Computed values

SbSeCl in R-3m, sheet, 1 layer | rVV10 | effective mass of electrons 0.20 m₀
Mg<sub>4</sub>SbSn in P4/mmm, neutral Sb vacancy, relative to the pure elements, supercell of 48 atoms | MACE-MPA-0 (machine-learned potential) | ΔE<sub>f</sub> 1.78 eV
Al<sub>2</sub>Sc(10-10) slab in P6<sub>3</sub>/mmc, slab thickness = 4.6 Å | PBEsol | E<sub>vac</sub> − E<sub>F</sub> 3.70 eV
Ga<sub>2</sub>Sc<sub>5</sub>Si in Fmmm, neutral Sc antisite on the Ga site, relative to the pure elements, supercell of 32 atoms | PBEsol (remark: doubtful: it relaxed to a cell whose proportions differ from the given one's by over 8%) | ΔE<sub>f</sub> 2.75 eV
Ni<sub>2</sub>P<sub>3</sub>Ti<sub>4</sub> in Amm2 | MACE-MPA-0 (machine-learned potential) | lowest ω<sub>opt</sub>(Γ) (< 0 if imaginary) 137.7 cm^-1
FeRhS<sub>4</sub>(010) slab in P2<sub>1</sub>/c, slab thickness = 8.2 Å | PET-OMat-S (machine-learned potential) | E<sub>surf</sub> 0.54 J m-2
Ru<sub>5</sub>Si<sub>4</sub>Ta, (101) surface slab, thickness ≈ 9 Å, indices referred to the ordered cell, Ir substituted for the outermost Ru | r2SCAN | theoretical band gap E<sub>g</sub> 0.00 eV
In6GaTe4Se3 in Cm | LDA | density of electronic states g(E) within roughly 0.4 eV on either side of the Fermi level 0.416 states/eV per atom
GaMnNiRh(110) slab in F-43m, slab thickness = 4.2 Å | r2SCAN | E<sub>surf</sub> 1.75 J m-2
AlB<sub>4</sub>Mn<sub>3</sub> in Pmmm, neutral Al antisite on the B site (3-fold site), relative to the pure elements, supercell of 32 atoms | r2SCAN (remark: doubtful: the cell may not be fully relaxed) | ΔE<sub>f</sub> 4.42 eV
Cl<sub>3</sub>MoN in P-1, neutral Mo vacancy (site 2 of 2), relative to the pure elements, supercell of 40 atoms | rVV10 | ΔE<sub>f</sub> 7.14 eV
As<sub>2</sub>Ga<sub>4</sub>PSb in P3m1, Te substituting for Sb (site 1 of 2), on 1 of 6 sublattice sites | TM (remark: doubtful: it includes the strain energy of another functional's geometry) | substitution energy E<sub>sub</sub> 0.35 eV
YAP (AlO<sub>3</sub>Y) | HISS | theoretical largest E<sub>g</sub> near the Fermi energy 8.382 eV | theoretical occupied-unoccupied gap 8.382 eV
As<sub>3</sub>Ca<sub>2</sub>MgRh<sub>4</sub> in P-4m2, P substituting for As (4-fold site), on 1 of 12 sublattice sites | PBEsol (remark: doubtful: the cell isn't fully relaxed) | density of electronic states g(E) within roughly 0.4 eV on either side of the Fermi level 0.430 states/eV per atom
rhombohedral BN, neutral interstitial B, periodic cell with 50 atoms | r2SCAN+rVV10 | net μ<sub>spin</sub> per cell 1 Bohr magnetons | largest local spin magnetic moment μ<sub>spin</sub> 0.159 Bohr magnetons
AgMgO<sub>2</sub> in Cmmm | SevenNet-0 (machine-learned potential) | bulk modulus B 101 GPa
BaAgSi in P63/mmc, (11-20) surface, 10.9 Å film | LDA (remark: doubtful: it includes the strain energy of another functional's geometry) | E<sub>surf</sub> 0.97 J m-2
Mg<sub>2</sub>MnSe<sub>3</sub>(100) slab in Imm2, slab thickness = 4.2 Å | LDA (remark: not the ground state) | theoretical band gap E<sub>g</sub> 1.36 eV
Al<sub>2</sub>Si<sub>2</sub>Sr<sub>3</sub>(010) slab in Immm, slab thickness = 9.5 Å | r2SCAN | density of electronic states g(E) within roughly 0.2 eV on either side of the Fermi level 0.487 states/eV per atom
Tl2BiAsTe4 in P2/m, Si substituting for As, 1 in 4 | HSE06 | theoretical largest E<sub>g</sub> near the Fermi energy 0.250 eV | theoretical occupied-unoccupied gap 0.000 eV
hashemite (BaCrO<sub>4</sub>), (100) surface plane, slab thickness = 13.5 Å | HSEsol | theoretical band gap E<sub>g</sub> 4.05 eV; vs measured: bulk BaCrO4 (Pnma): band gap 2.63 eV
GeMn<sub>2</sub>SiSr in Cmcm | r2SCAN | Poisson's ratio from the Hill-averaged bulk and shear moduli 0.184 | longitudinal acoustic velocity (polycrystalline average) 5.185 km/s | polycrystalline shear wave velocity 3.226 km/s | Debye temperature derived from elastic moduli 388.6 K
SrCd2 in Imma, (110) surface, 8.5 Å film | PBEsol | E<sub>surf</sub> 0.77 J m-2
Pb7S5SeTe in Cm, neutral Cu interstitial, 42-atom cell, from the pure elements | r2SCAN | ΔE<sub>f</sub> 1.27 eV
AuPd<sub>4</sub>Zn<sub>5</sub>(110) slab in P4/mmm, slab thickness = 4.1 Å | r2SCAN+rVV10+SOC | E<sub>vac</sub> − E<sub>F</sub> 4.66 eV
Sc8Se6Te5S in Pm | r2SCAN+D3(BJ) | formation energy from the elements -1.71 eV atom⁻¹
AlGa<sub>3</sub>S<sub>2</sub>Se<sub>2</sub> in P3m1 | HSE06+D3(BJ) | theoretical largest E<sub>g</sub> near the Fermi energy 2.020 eV | theoretical occupied-unoccupied gap 2.020 eV
A-site-ordered perovskite CaCu<sub>3</sub>Mn<sub>4</sub>O<sub>12</sub> | PBEsol | density of electronic states g(E) within roughly 0.4 eV on either side of the Fermi level 0.190 states/eV per atom | spin polarization P close to the Fermi level -3.15 % | largest local spin magnetic moment μ<sub>spin</sub> 2.279 Bohr magnetons
At<sub>6</sub>Fr<sub>2</sub>LiY in Fm-3m, S substituting for At, on 1 of 24 sublattice sites | r2SCAN+rVV10 (remark: doubtful: it includes the strain energy of another functional's geometry) | substitution energy E<sub>sub</sub> 1.50 eV
GeIn<sub>4</sub>S<sub>3</sub> in Pmmn | SG4 | density of electronic states g(E) within roughly 0.4 eV on either side of the Fermi level 0.238 states/eV per atom
Al<sub>4</sub>Pd<sub>5</sub>Ta(101) slab in P4/mmm, slab thickness = 5.8 Å | PET-OMat-S (machine-learned potential) | E<sub>surf</sub> 1.62 J m-2
GeNi<sub>6</sub>Zn in P4/mmm | BEEF-vdW | density of electronic states g(E) within roughly 0.4 eV on either side of the Fermi level 0.971 states/eV per atom | spin polarization P close to the Fermi level -28.91 % | largest local spin magnetic moment μ<sub>spin</sub> 0.264 Bohr magnetons